| Crystal | Space group | Theory | Theoretical band gap [eV] |
|---|---|---|---|
| In4P2AsSb | Pmm2 | revTPSS | 0.00 |